{"formula": "Si", "sg": "Fd-3m", "case": "fully relaxed (111)[-1-12] shear deformation", "xc": "r²SCAN", "strain along the plane normal under 1.4% shear [%]": 0.0, "strain along the plane normal under 3.5% shear [%]": 0.0, "strain along the plane normal under 7% shear [%]": 0.1, "strain along the plane normal under 10.5% shear [%]": 0.3, "strain along the plane normal under 14% shear [%]": 0.6, "strain along the plane normal under 17.5% shear [%]": 0.8}